Computed values

Q: What does PBEsol + Landauer transport give for Sn at a (10$\bar{1}$2)[1$\bar{2}$10] STGB in hcp Ru (occupying Ru lattice sites, 5.84 solutes per nm²) (remark: the same calculation in r2SCAN missed its lab check on pure metals' clean boundaries; may not be converged)?
A: The solute-induced increase in specific grain boundary resistance is 0.288 fΩ m², the resistance–area product (RA) is 0.832 fΩ m², the mean electron reflectance is 59.0 % and the areal Landauer conductance is 0.7095 ×10¹⁵ S/m².

Q: What does r2SCAN + Landauer transport give for Ti at the Σ13(510)[001] symmetric tilt GB in bcc Mo (occupying Mo lattice sites, 3.95 solutes per nm²) (remark: this method missed its lab check on pure metals' clean boundaries; may not be converged)?
A: The solute-induced increase in specific grain boundary resistance is 0.097 fΩ m², the resistance–area product (RA) is 0.685 fΩ m², the mean electron reflectance is 45.8 % and the areal Landauer conductance is 0.6690 ×10¹⁵ S/m².

Q: What does PBEsol + Landauer transport give for Mg at the Σ5 (210)[001] symmetric tilt grain boundary in fcc Cu (occupying Cu lattice sites, 3.5 solutes per nm²) (remark: the same calculation in r2SCAN missed its lab check on pure metals' clean boundaries; may not be converged)?
A: The solute-induced increase in specific grain boundary resistance is 0.042 fΩ m², the resistance–area product (RA) is 0.181 fΩ m², the mean electron reflectance is 17.3 % and the areal Landauer conductance is 0.9585 ×10¹⁵ S/m².

Q: What does LAK + Landauer transport give for substitutional Mg on the Ru site at the Σ5(310)[001] symmetric tilt grain boundary of CsCl-type RuAl (boundary loaded with 1.18 solute atoms per nm²) (remark: the same calculation in r2SCAN missed its lab check on pure metals' clean boundaries; may not be converged)?
A: The solute-induced increase in specific grain boundary resistance is -0.19 fΩ m², the resistance–area product (RA) is 2.38 fΩ m², the mean electron reflectance is 75.6 % and the areal Landauer conductance is 0.3176 ×10¹⁵ S/m².

Task: estimate the r2SCAN + Landauer transport result for L12 Al$_3$Sc Σ5 (210)[001] STGB containing Co substituted for Al (boundary loaded with 0.89 solute atoms per nm²) (remark: this method missed its lab check on pure metals' clean boundaries; may not be converged).
Answer: solute-induced increase in specific grain boundary resistance 0.57 fΩ m², resistance–area product (RA) 2.10 fΩ m², mean electron reflectance 54.8 % and areal Landauer conductance 0.2605 ×10¹⁵ S/m²

Task: estimate the r2SCAN + Landauer transport result for Ag at the Σ5 (210)[001] symmetric tilt grain boundary in fcc Rh (occupying Rh lattice sites, 6.19 solutes per nm²) (remark: this method missed its lab check on pure metals' clean boundaries; may not be converged).
Answer: solute-induced increase in specific grain boundary resistance 0.243 fΩ m², resistance–area product (RA) 0.552 fΩ m², mean electron reflectance 56.6 % and areal Landauer conductance 1.025 ×10¹⁵ S/m²

Task: estimate the PBEsol + spin-orbit coupling + Landauer transport result for the Ni impurity in a Σ7 [$\bar{1}$11](321) symmetric tilt boundary of BCC W (occupying W lattice sites, 2.66 solutes per nm²) (remark: the same calculation in r2SCAN missed its lab check on pure metals' clean boundaries; the solute changed the boundary's structure; may not be converged).
Answer: solute-induced increase in specific grain boundary resistance 0.27 fΩ m², resistance–area product (RA) 1.55 fΩ m², mean electron reflectance 54.7 % and areal Landauer conductance 0.3518 ×10¹⁵ S/m²

Q: What does r2SCAN + Landauer transport give for interstitial F at the Σ3 (112)[1-10] symmetric tilt grain boundary in CsCl-type NiAl (1.24 solute atoms per nm²) (remark: this method missed its lab check on pure metals' clean boundaries; may not be converged)?
A: The solute-induced increase in specific grain boundary resistance is 0.136 fΩ m², the resistance–area product (RA) is 0.427 fΩ m², the mean electron reflectance is 30.9 % and the areal Landauer conductance is 0.7237 ×10¹⁵ S/m².

Q: What does PBEsol + spin-orbit coupling + Landauer transport give for Al at the Σ5 (210)[001] symmetric tilt grain boundary in fcc Ir (substituting for Ir, 1.21 solute atoms per nm²) (remark: the same calculation in r2SCAN missed its lab check on pure metals' clean boundaries; may not be converged)?
A: The solute-induced increase in specific grain boundary resistance is 0.105 fΩ m², the resistance–area product (RA) is 0.602 fΩ m², the mean electron reflectance is 54.0 % and the areal Landauer conductance is 0.8983 ×10¹⁵ S/m².